## Sc3Mn2PdGe3 (Amm2), (010) surface, 22.5 Å film
MACE-MPA-0 (machine-learned potential) results
remark: not the ground state
surface energy σ: 1.57 J m-2

## monoclinic Ca2Bi3 (#12), (100) surface, slab thickness = 12.0 Å
PET-OMat-S (machine-learned potential) results
surface energy σ: 0.45 J m-2

## hexagonal ScAuIn (#189), (10-10) surface, slab thickness = 4.4 Å
r²SCAN results
surface energy σ: 1.24 J m-2

## tetragonal ordered Hf0.6Zr0.4C (#139), (110) surface, slab thickness = 4.6 Å
r²SCAN results
surface energy σ: 1.87 J m-2